DFT results

According to r²SCAN, chlorine on the oxygen site next to chlorine on the oxygen site in alpha-Al2O3 (charge +2, atom: O with 3 Al at 1.78 to 1.90 Å, 2.2 Å from the defect) has a Bader charge of O (ground state) of -1.63 e and a change in the Bader charge of O (from the perfect crystal) of 0.04 e.

According to ωB97M-V//ωB97X-D3(BJ), the gas-phase dissociative electron attachment e⁻ + Rh(allyl)(CO) → Rh(CO) + allyl⁻ (remark: not checked against measurements; unsure, as CCSD(T) disagrees) has a thermochemical threshold energy at 0 K of 2.22 eV.

According to r2SCAN + T-matrix and Boltzmann transport, vanadium on the indium site in ZB InP (charge state 0, 2 unpaired spins, defect concentration 1e20 cm⁻³) (remark: this method missed its lab check; leaves out scattering by the defect's spin or reorientation) has a reduction of the lattice thermal conductivity at 300 K of 47 % and an added thermal resistivity at 300 K of 14 m K/kW.

At the transition-state theory on HSE06-D3(BJ)//r2SCAN+rVV10 level, the reaction O-H* + SiMe3(NMe2) → O-SiMe3* + HNMe2 (SiMe3(NMe2) = (dimethylamino)trimethylsilane) on OH-terminated amorphous SiO2 (4.1 OH nm⁻²) (1.45 nm² supercell, gas pressure 10 Pa) (remark: r2SCAN+rVV10 missed its lab check on sticking probabilities; one patch of a glass that a learned potential made; the saddle may be that of another motion; the slab has a lower form) shows a Arrhenius activation energy of the reaction from the adsorbed state (250 °C) of 0.74 eV, a log10 of the rate constant of the reaction from the adsorbed state in s⁻¹ (250 °C) of 4.2, a log10 of the reverse rate constant in s⁻¹ (250 °C) of -0.4 and a log10 of the reaction probability per collision (250 °C) of -3.7.

According to LAK on r2SCAN geometries, an In atom (bonded to 6 O; 3.91 Å from the defect) at interstitial H (charge +1; as a hydroxyl; nearest metals Zn at 2.4 Å, In at 2.7 Å, Zn at 2.9 Å, Ga at 3.0 Å and Zn at 3.0 Å) in a-InGaZnO4 obtained at a quenching rate of 3 K ps⁻¹ (remark: such values missed their lab check, which had only other elements; a learned potential made the glass; includes a lasting rearrangement of the glass) has a quadrupole coupling C_Q of ¹¹⁵In of -114 MHz.

According to ωB97M-V//ωB97X-D3(BJ), the gas-phase electron-impact dissociative ionization GeH2(GeH3) + e⁻ → H⁺ + GeH(GeH3) + 2e⁻ (remark: not checked against measurements) has a thermochemical threshold energy at 0 K of 15.88 eV.

At the CCSD(T)//ωB97X-D3(BJ) level, the gas-phase dissociative ionization e⁻ + GaCl(OMe) → Ga(OMe) + Cl⁺ + 2 e⁻ (remark: not checked against measurements) shows a thermochemical threshold energy at 0 K of 14.97 eV.

According to TASK, a near-interfacial H_i defect in the SiO2-on-Si(001) structure (model #2) (0.4 Å on the Si side of interface 2, coordinated by 2 Si at charge +1 and by 1 Si at charge -1) (remark: one site in one model; a metastable level in HSE06; its depth differs with its charge; the same calculation in HSE06 missed its lab check) has a transition level above valence band of Si (+1/0) of 0.68 eV.

At the LDA level, Ba-substituted perovskite SrTiO3 (3 Ba on Sr sites per 4 formula units) (lowest arrangement found, (111) film clamped to the lattice of SrRuO3, space group Pm) (remark: not checked against measurements; for one orientation of the dopants) shows a strain energy relative to the stress-free cell of 32.8 meV per formula unit, a mean in-plane stress (positive if tensile) of -6.1 GPa and an imposed biaxial strain (positive if tensile) of -1.54 %.

At the a collision-limit estimate on r2SCAN-D4//PBE0-D3(BJ) level, the gas-phase reaction AsH2(SiH3) → AsH2 + SiH3 (remark: not checked against measurements) shows a log10 of an upper bound on the high-pressure rate constant in s⁻¹ (200 °C) of -10.8, a log10 of an upper bound on the high-pressure rate constant in s⁻¹ (300 °C) of -5.9 and a log10 of an upper bound on the high-pressure rate constant in s⁻¹ (400 °C) of -2.5.

At the transition-state theory on rev-vdW-DF2//r2SCAN+rVV10 level, the reaction [C5H9O2]* + Hf(NMe2)4 → NMe2* + [C5H9O2]Hf(NMe2)3 (Hf(NMe2)4 = tetrakis(dimethylamido)hafnium) at a full inhibitor layer of pivalic acid (bound by tBuCOOH + NH2* → C5H9O2* + NH3; 3.4 per nm²), less one molecule per cell, on a-Si3N4 slab terminated by NH2 (4.3 nm⁻²) and NH (4.3 nm⁻²) (1.16 nm² supercell, gas pressure 10 Pa) (remark: not checked against measurements; from a constrained structure, not a true saddle; its edge-sharing tetrahedra may be unusually reactive; one patch of a glass that a learned potential made; the slab has a lower form; with estimated vibrations) shows a log10 of the rate constant of the reaction from the adsorbed state in s⁻¹ (250 °C) of -28.1.

According to r²SCAN, Ti-doped polar orthorhombic Hf0.5Zr0.5O2 (Pca2₁) with Ti on 6.25% of cation sites ((001)-oriented film, ε = +1% (biaxial), one Hf15Zr15Ti2O64 special quasirandom structure, monodomain, x1 along the long cell axis, x3 along P referenced to fluorite) (remark: not checked against measurements) has a piezoelectric constant d33,f of a clamped film (along its normal) of -5.36 pm/V.

According to transition-state theory on HSE06-D3(BJ)//r2SCAN+rVV10, the reaction AsH2C(CH3)3(g) → AsHC(CH3)3* + H* (dissociative adsorption) at the two atoms of one dimer (bare Si and bare Si) on otherwise H-covered Si(001)-2×1 (2.36 nm² cell) (remark: r2SCAN+rVV10 missed its lab check on barriers) has a log10 of the rate constant of crossing the barrier in s⁻¹ (from the adsorbed state, 400 °C) of 9.6, a log10 of the rate constant of crossing the barrier in s⁻¹ (from the adsorbed state, 600 °C) of 10.4, a log10 of the rate constant of crossing the barrier in s⁻¹ (from the adsorbed state, 800 °C) of 10.9 and a log10 of the rate constant of crossing the barrier in s⁻¹ (from the adsorbed state, 1000 °C) of 11.2.

According to HSE06, a vacancy of Zn next to a vacancy of Zn in zinc-blende ZnS (F-43m) (in its lowest form at each charge) (remark: the pair may not be bound; not checked against measurements) has a transition level above valence band (-2/-3) of 2.14 eV.

At the ωB97M-V//ωB97X-D3(BJ) level, the reaction Zn(GeH3)Cl(g) → ZnCl(g) + GeH3(g) (remark: not checked against measurements) shows a bond dissociation energy at 0 K of 2.97 eV.

According to a collision-limit estimate on r2SCAN-D4//PBE0-D3(BJ), the gas-phase reaction TaHF4 → TaHF3 + F (remark: not checked against measurements) has a log10 of an upper bound on the high-pressure rate constant in s⁻¹ (200 °C) of -47.6, a log10 of an upper bound on the high-pressure rate constant in s⁻¹ (300 °C) of -36.1 and a log10 of an upper bound on the high-pressure rate constant in s⁻¹ (400 °C) of -28.1.